Compound  Symmetry  Functional  Valence-band spin-splitting energy [meV]  Conduction-band spin splitting [meV]
HISeSr  #186  r²SCAN+SOC  0.00  0.00